Calculated properties

Si0.96875Ge0.03125/Si0.625Ge0.375 on Si(001) was studied in HSE06 with spin–orbit coupling, where its conduction band lineup (second layer measured from the first layer) equals 0.118 eV, its valence band lineup (first layer measured from the second layer) equals -0.359 eV, its computed Eg(first layer) equals 1.10 eV and its computed Eg(second layer) equals 0.856 eV.
the interface of In₀.₀₆₂₅Al₀.₁₈₇₅Ga₀.₇₅N with GaN, strained to ZnO (0001) was studied in HSE06 with spin–orbit coupling, where its conduction band lineup (second layer measured from the first layer) equals -0.0550 eV, its computed Eg(first layer) equals 3.21 eV and its computed Eg(second layer) equals 3.04 eV.
Within HSE06 with spin–orbit coupling, GaAs/In0.125Ga0.875As on In0.125Ga0.875As(001) is found to have a conduction band lineup (second layer measured from the first layer) of -0.137 eV, a valence band lineup (first layer measured from the second layer) of 0.0165 eV, a computed Eg(first layer) of 1.17 eV and a computed Eg(second layer) of 1.05 eV.
Within HSE06 with spin–orbit coupling, the interface of In₀.₈₇₅Ga₀.₁₂₅As₀.₃₇₅P₀.₆₂₅ with InP, strained to InP (001) is found to have a conduction band lineup (second layer measured from the first layer) of 0.193 eV, a valence band lineup (first layer measured from the second layer) of 0.206 eV, a computed Eg(first layer) of 0.985 eV and a computed Eg(second layer) of 1.38 eV.
Within HSE06 with spin–orbit coupling, Al0.125Ga0.875As0.25P0.75/GaAs0.5625P0.4375 on GaAs(001) is found to have a conduction band lineup (second layer measured from the first layer) of 0.136 eV, a valence band lineup (first layer measured from the second layer) of -0.152 eV, a computed Eg(first layer) of 1.69 eV and a computed Eg(second layer) of 1.67 eV.
LaGaO3/K0.5Ag0.5NbO3 on LaGaO3(001) was studied in a dielectric-dependent hybrid with spin–orbit coupling (remark: this method failed a lab check: barrier for electrons), where its conduction band lineup (second layer measured from the first layer) equals -2.63 eV.
the interface of GaSb with In₀.₆₈₇₅Ga₀.₃₁₂₅As₀.₅₆₂₅Sb₀.₄₃₇₅, strained to GaSb (001) was studied in HSE06 with spin–orbit coupling, where its conduction band lineup (second layer measured from the first layer) equals -0.626 eV, its valence band lineup (first layer measured from the second layer) equals 0.215 eV, its computed Eg(first layer) equals 0.589 eV and its computed Eg(second layer) equals 0.178 eV.
the interface of MgS₀.₉₃₇₅Se₀.₀₆₂₅ with Hg₀.₃₁₂₅Zn₀.₆₈₇₅Se, strained to GaAs (001) was studied in HSE06 with spin–orbit coupling, where its conduction band lineup (second layer measured from the first layer) equals -1.38 eV, its valence band lineup (first layer measured from the second layer) equals -1.71 eV, its computed Eg(first layer) equals 4.35 eV and its computed Eg(second layer) equals 1.26 eV.
the interface of Al₀.₉₃₇₅Ga₀.₀₆₂₅As₀.₅₆₂₅P₀.₄₃₇₅ with Al₀.₁₈₇₅Ga₀.₈₁₂₅As, strained to GaAs (001) was studied in HSE06 with spin–orbit coupling, where its conduction band lineup (second layer measured from the first layer) equals 0.209 eV, its valence band lineup (first layer measured from the second layer) equals -0.589 eV, its computed Eg(first layer) equals 1.91 eV and its computed Eg(second layer) equals 1.53 eV.
the interface of YGaO₃ with Ca₀.₅Pb₀.₅TiO₃, strained to LaGaO₃ (001) was studied in a dielectric-dependent hybrid with spin–orbit coupling (remark: this method failed a lab check: barrier for electrons), where its conduction band lineup (second layer measured from the first layer) equals -2.11 eV.
Within HSE06 with spin–orbit coupling, the interface of Zn₀.₂₅Mg₀.₇₅S₀.₄₃₇₅Te₀.₅₆₂₅ with ZnSe₀.₀₆₂₅Te₀.₉₃₇₅, strained to ZnTe (001) is found to have a conduction band lineup (second layer measured from the first layer) of 0.156 eV, a valence band lineup (first layer measured from the second layer) of -0.804 eV, a computed Eg(first layer) of 2.54 eV and a computed Eg(second layer) of 1.89 eV.
the interface of Al₀.₃₁₂₅Ga₀.₆₈₇₅As with In₀.₁₈₇₅Ga₀.₈₁₂₅As₀.₃₁₂₅P₀.₆₈₇₅, strained to GaAs (001) was studied in HSE06 with spin–orbit coupling, where its conduction band lineup (second layer measured from the first layer) equals -0.0473 eV, its valence band lineup (first layer measured from the second layer) equals 0.0727 eV, its computed Eg(first layer) equals 1.72 eV and its computed Eg(second layer) equals 1.74 eV.